Simulation summary

formula; theory; remark; reaction energy at infinite separation of the adsorbed species [eV]
elementary step CH3C(C)CH3* + * → CH3C(C)CH2* + H* on Ni(111); r2SCAN+rVV10//rev-vdW-DF2; not checked against measurements; 0.03